{"formula": "amorphous InGaZnO4 (cooled at 270 K/ps)", "case": "O atom (bonded to 1 In, 1 Ga and 1 Zn; 3.95 Å from the defect) at an O vacancy (charge +2; the missing O was bonded to 2 In and 2 Zn; nearest metals In at 2.2 Å, In at 2.4 Å, Zn at 2.7 Å, Zn at 2.9 Å and Zn at 3.1 Å)", "xc": "r²SCAN", "remark": "not checked against measurements; a learned potential made the glass; without the cell's charged background, about 0.2 eV higher per unit of positive charge; with the core hole its sign may differ", "initial-state contribution to the O 1s binding energy shift from the average over O atoms in the defect-free film [eV]": 0.15, "O 1s binding energy shift without final-state effects, relative to the same atom in the absence of the defect [eV]": 0.04}